Sr2IrO4 (space group I4/mmm) by r2SCAN -> absorption of a small sphere in water (400 to 700 nm) 3.3 μm²/μm³, absorption of a small sphere in water (700 to 1350 nm) 19 μm²/μm³
AgBiS₄Sn₂ (space group P2/m, no. 10) by r2SCAN -> absorption of a small sphere in water (400 to 700 nm) 12 μm²/μm³, absorption of a small sphere in water (700 to 1350 nm) 2.7 μm²/μm³